First-principles data

Calculations on Mg on Ga's site next to S on N's site in wurtzite GaN in P63mc (charge 0, atom: S with 3 Ga at 2.23 to 2.24 Å and 1 Mg at 2.36 Å, part of the defect) with PBEsol ΔSCF on r2SCAN geometries (remark: such values missed their lab check, which had only other elements) yield a S 2p XPS chemical shift vs. S on the N site (q = +1) of -0.71 eV. With ωB97X-D3(BJ), we obtain for the gas-phase adduct of Ga(CH3O)(CH3)2 with CH3OH preceding protonolysis to Ga(CH3O)2(CH3) and CH4 (calculated as a singlet) a d(H–C) for the bond formed by the reaction of 3.49 Å and a MBO(H–C) for the bond formed during the reaction of 0.00. With r2SCAN+rVV10, we obtain for wz-AlN containing Mg and Zr at overall cation-site fractions of 25% and 25%, with both dopants limited to every other (0001) cation layer (Al24Mg12Zr12N48 cell relaxed to zero stress, P reversal in 48 f.u., lowest-energy path obtained with no constraints imposed) (remark: not checked against measurements) a ferroelectric switching barrier of 43.6 meV per formula unit. Calculations on the point defect Li_i in ordered AlSb0.5As0.5 in P-4m2 (atomically ordered alloy) with r2SCAN+rVV10 with HSE06 band edges + a hydrogenic model with r2SCAN's band mass (remark: a lower state may be missing; spin-orbit coupling matters here, and is left out) yield a (+/0) defect level above the top of the valence band of 1.31 eV and a (+/0) defect level below the bottom of the conduction band of 0.02 eV.